Q: What does LDA give for MoPtNi (No. 44)?
A: The volume per atom is 13.2 A^3/atom.

Task: estimate the HSE06@PBE result for BiSb$_{3}$Se$_{4}$Te$_{2}$ (No. 6) (+2.4% biaxial strain in the (001) plane).
Answer: computed band gap 0.56 eV